First-principles data

With r2SCAN on HSE06 geometries, we obtain for a Ru_Zn center in zinc(II) oxide (ZnO) (charge 0, spin 2, about Cs symmetry, nucleus: Zn with 4 O at 1.96 to 1.98 Å, 3.13 Å from the atom with the most spin, mean of 2 alike) (remark: the isotropic part lacks core polarization) an isotropic hyperfine coupling constant of ⁶⁷Zn of -0.69 MHz and an axial component (A∥ − A_iso)/2 of the ⁶⁷Zn hyperfine tensor of -0.19 MHz.